DFT results

Ru(0001), with a quarter layer of O in hcp hollows (2×2) versus amorphous SiO2 with 4.1 OH per nm², initial uptake of tetrakis(ethylmethylamido)hafnium with no inhibitor, precursor supplied at 10 Pa by transition-state theory on r2SCAN+rVV10 (no better than guessing on published processes) (remark: this method missed its lab check on sticking probabilities; first steps on ideal surfaces, not a film's selectivity; one patch of a glass that a learned potential made; the slab has a lower form; this approach missed its lab check on selectivity; uptake on O-covered Ru may be too high; uptake on SiO2 may be too high) -> log10 of the uptake rate on O-covered Ru over that on SiO2 (150 °C) 0.0, log10 of the uptake rate on O-covered Ru over that on SiO2 (250 °C) 0.0, log10 of the uptake rate on O-covered Ru over that on SiO2 (350 °C) 0.0